First-principles data

Within ωB97X-D3(BJ), gaseous AlH2Br⁺ (doublet, cation of: bromodihydridoaluminium) is found to have a harmonic wavenumber (mode 1 of 6 in ascending order) of 348 cm-1, a harmonic wavenumber (mode 2 of 6 in ascending order) of 411 cm-1, a harmonic wavenumber (mode 3 of 6 in ascending order) of 449 cm-1, a harmonic wavenumber (mode 4 of 6 in ascending order) of 650 cm-1, a harmonic wavenumber (mode 5 of 6 in ascending order) of 1489 cm-1 and a harmonic wavenumber (mode 6 of 6 in ascending order) of 2107 cm-1.
The complex formed by Ca replacing Hf and N replacing O (Ca_Hf–N_O) in m-HfO2 (charge +2, at a 3-fold site of O, C1 symmetry, local vibrational mode: the highest of 2) was studied in PBEsol at r2SCAN's lattice (remark: its lab check passed, but had no case like this), where its harmonic wavenumber equals 1050 cm-1.
The complex formed by a H interstitial and a native O interstitial (H_i–O_i) in alpha-Al2O3 (R-3c) (charge -1, C1 symmetry, local vibrational mode: the 3rd highest of 5, shared by the defect's O and H) was studied in HSE06 at r2SCAN's lattice, where its harmonic wavenumber (80-site cell, one k-point) equals 1076 cm-1.
Within DFT (PBEsol), the band of the torsion of CH3 bonded to N (mixed with the rock of CH3 bonded to N; one mode per cell) at the reacting site before the step O-H* + O-Hf(C5H5)(NMe2)2* → (O)2Hf(C5H5)(NMe2)* + HNMe2 (earlier: HfCp(NMe2)3 binds at O-H and loses NMe2 as HNMe2) on amorphous SiO2 surface with 4.1 OH groups per nm² (1.5 nm² cell) (remark: such values missed their lab check in r2SCAN+rVV10; one small patch, and a learned potential made the glass) is found to have a harmonic wavenumber of 315 cm-1.